We ran PBE on a freestanding sheet of HfNBr and found that its electron affinity is 3.9 eV.
We ran PBE+D3(BJ) on a freestanding sheet of CdBr2 and found that its electron affinity is 3.9 eV.
We ran LAK on a freestanding sheet of BiSb3Te6 (+3% biaxial strain in its plane) and found that its electron affinity is 4.4 eV.
When a sheet of GeSb2Te4 is calculated with LDA (remark: doubtful), the electron affinity is 4.4 eV.
We ran PBEsol on a freestanding sheet of MgZnCl4 and found that its electron affinity is 3.0 eV.
When a sheet of BiSb3Se3Te3 (+2% uniaxial strain in its plane, at right angles to a shortest lattice vector) is calculated with r²SCAN (remark: doubtful), the electron affinity is 4.7 eV.
We ran PBE+SOC on a freestanding sheet of PtZrTiS6 (+0.75% biaxial strain in its plane) and found that its electron affinity is 5.3 eV.
We ran PBE on a freestanding sheet of GaTeCl and found that its electron affinity is 4.4 eV.